Sc3Ti12MnC16 (Im-3m)
functional: r²SCAN
modulus of elasticity in shear: 159 GPa
elastic modulus: 390 GPa

TeSe₂ (Ama2)
functional: r²SCAN+rVV10
modulus of elasticity in shear: 5 GPa
elastic modulus: 12 GPa

Ga₅Co₆Ge (Cmmm)
functional: r²SCAN
modulus of elasticity in shear: 88 GPa
elastic modulus: 228 GPa

Ga₃Co₂ (P4/mmm)
functional: r²SCAN
modulus of elasticity in shear: 66 GPa
elastic modulus: 168 GPa

TaMn2Fe6 (Cmc21)
functional: r²SCAN
modulus of elasticity in shear: 87 GPa
elastic modulus: 218 GPa

AlFe₂YC (Cmcm)
functional: r²SCAN
modulus of elasticity in shear: 62 GPa
elastic modulus: 160 GPa

VMoO3 (R-3)
functional: r²SCAN+U
modulus of elasticity in shear: 80 GPa
elastic modulus: 214 GPa

TiBe (Pm-3m)
functional: r²SCAN
modulus of elasticity in shear: 82.9 GPa
elastic modulus: 205 GPa

AlBe₄Fe (F4̄3m)
functional: r²SCAN
modulus of elasticity in shear: 151 GPa
elastic modulus: 332 GPa

NiBO₂ (I4̄2d)
functional: r²SCAN+U
modulus of elasticity in shear: 102 GPa
elastic modulus: 266 GPa

InCdNaSb₂ (P2/m)
functional: r²SCAN+rVV10
modulus of elasticity in shear: 15 GPa
elastic modulus: 40 GPa

MgZn3Se4 (I-42m)
functional: r²SCAN
modulus of elasticity in shear: 26 GPa
elastic modulus: 67 GPa